MgTaN₂(110) slab in P4/mmm, t_film = 6.5 Å | DFT-r2SCAN | mean distance to the closest neighbouring atom: 2.107 Å | extent of the slab's atomic coordinates along the surface normal: 4.455 Å | shortest nearest-neighbor distance: 2.038 Å
Ta₂O₅(110) slab in Cmmm, t_film = 11.1 Å | DFT-PBEsol | mean distance to the closest neighbouring atom: 1.906 Å | extent of the slab's atomic coordinates along the surface normal: 9.576 Å | shortest nearest-neighbor distance: 1.836 Å
ordered RuGe₀.₅Si₀.₅(100) slab in P2₁, t_film = 9.6 Å | DFT-PBE | mean distance to the closest neighbouring atom: 2.449 Å | extent of the slab's atomic coordinates along the surface normal: 8.155 Å | shortest nearest-neighbor distance: 2.392 Å
WVS₄ in C2/m, two-dimensional structure, 3 layers thick | PBE+D3(BJ) | mean distance to the closest neighbouring atom: 2.357 Å | out-of-plane distance between the outermost atoms: 14.88 Å | mean interlayer distance: 5.909 Å
Pb₃S₂Se(112̄0) slab in P3̄m1, t_film = 8.4 Å | DFT-PBEsol | mean distance to the closest neighbouring atom: 2.742 Å | extent of the slab's atomic coordinates along the surface normal: 6.356 Å | shortest nearest-neighbor distance: 2.714 Å
PbMgO₂(100) slab in P4/nmm, t_film = 8.0 Å | DFT-PBE | mean distance to the closest neighbouring atom: 2.073 Å | extent of the slab's atomic coordinates along the surface normal: 7.114 Å | shortest nearest-neighbor distance: 1.867 Å
gamma-LiAlO₂(001) slab, t_film = 11.0 Å | DFT-PBEsol | mean distance to the closest neighbouring atom: 1.772 Å | extent of the slab's atomic coordinates along the surface normal: 9.602 Å | shortest nearest-neighbor distance: 1.671 Å
CdHg₄Se₄Te(010) slab in Imm2, t_film = 6.7 Å | DFT-PBE | mean distance to the closest neighbouring atom: 2.673 Å | extent of the slab's atomic coordinates along the surface normal: 5.031 Å | shortest nearest-neighbor distance: 2.632 Å
Nb₅Sb₄(001) slab in I4/m, t_film = 3.6 Å | DFT-PBE | mean distance to the closest neighbouring atom: 2.688 Å | extent of the slab's atomic coordinates along the surface normal: 2.830 Å | shortest nearest-neighbor distance: 2.638 Å
Ag₂In(112̄0) slab in R3m, t_film = 9.1 Å | DFT (LDA) | mean distance to the closest neighbouring atom: 2.756 Å | extent of the slab's atomic coordinates along the surface normal: 8.142 Å | shortest nearest-neighbor distance: 2.708 Å
Hf2Te3S3 in Pm, sheet, 3 layers | PBE+D3(BJ) | mean distance to the closest neighbouring atom: 2.615 Å | out-of-plane distance between the outermost atoms: 25.91 Å | mean interlayer distance: 9.563 Å
In, slab cut parallel to the (101̄1) plane, ~12 Å thick, outermost In replaced by Sb | DFT-PBE | mean distance to the closest neighbouring atom: 3.242 Å | out-of-plane distance between the outermost atoms: 8.432 Å | separation between a replacement atom and the closest atom in the rest of the thin film: 3.242 Å
TaNbAs2 in Imm2, (010) surface, 3.4 Å film | DFT-PBEsol | mean distance to the closest neighbouring atom: 2.504 Å | extent of the slab's atomic coordinates along the surface normal: 4.947 Å | shortest nearest-neighbor distance: 2.461 Å
Pt₂Al₃(101̄0) slab in P3̄m1, t_film = 10.9 Å | DFT-PBEsol | mean distance to the closest neighbouring atom: 2.479 Å | extent of the slab's atomic coordinates along the surface normal: 9.474 Å | shortest nearest-neighbor distance: 2.434 Å
PbF₄ in I4/mmm, two-dimensional structure, 3 layers thick | r²SCAN+D3(BJ) | mean distance to the closest neighbouring atom: 2.037 Å | out-of-plane distance between the outermost atoms: 11.75 Å | mean interlayer distance: 3.929 Å
AlAs, slab cut parallel to the (112̄0) plane, ~9 Å thick, outermost As replaced by Sb | DFT-PBEsol | mean distance to the closest neighbouring atom: 2.592 Å | out-of-plane distance between the outermost atoms: 8.610 Å | separation between a replacement atom and the closest atom in the rest of the thin film: 2.723 Å
ordered Hf₀.₅Zr₀.₅In(010) slab in P2₁/m, t_film = 8.2 Å | DFT-PBEsol | mean distance to the closest neighbouring atom: 2.879 Å | extent of the slab's atomic coordinates along the surface normal: 7.255 Å | shortest nearest-neighbor distance: 2.804 Å
YAlO₃(112̄0) slab in R3̄c, t_film = 10.5 Å | DFT-PBEsol | mean distance to the closest neighbouring atom: 1.932 Å | extent of the slab's atomic coordinates along the surface normal: 9.763 Å | shortest nearest-neighbor distance: 1.817 Å
LiIrGa₂(110) slab in Fm3̄m, t_film = 10.6 Å | DFT-PBEsol | mean distance to the closest neighbouring atom: 2.562 Å | extent of the slab's atomic coordinates along the surface normal: 9.067 Å | shortest nearest-neighbor distance: 2.497 Å
Ru₂P(010) slab in Pnma, t_film = 7.7 Å | DFT-PBEsol | mean distance to the closest neighbouring atom: 2.314 Å | extent of the slab's atomic coordinates along the surface normal: 5.894 Å | shortest nearest-neighbor distance: 2.277 Å
CuAl₄(001) slab in Immm, t_film = 14.0 Å | DFT-PBEsol | mean distance to the closest neighbouring atom: 2.701 Å | extent of the slab's atomic coordinates along the surface normal: 12.39 Å | shortest nearest-neighbor distance: 2.654 Å
rhombohedral Bi2Se3 in R-3m, sheet, 2 layers | PBE+D3(BJ) | mean distance to the closest neighbouring atom: 2.903 Å | out-of-plane distance between the outermost atoms: 16.52 Å | mean interlayer distance: 9.506 Å
Si₃CGe₂(112̄0) slab in P3m1, t_film = 9.1 Å | DFT-PBEsol | mean distance to the closest neighbouring atom: 2.145 Å | extent of the slab's atomic coordinates along the surface normal: 8.655 Å | shortest nearest-neighbor distance: 1.818 Å
PtNiCuAl₂(112̄0) slab in P3m1, t_film = 4.1 Å | DFT-PBEsol | mean distance to the closest neighbouring atom: 2.406 Å | extent of the slab's atomic coordinates along the surface normal: 2.349 Å | shortest nearest-neighbor distance: 2.366 Å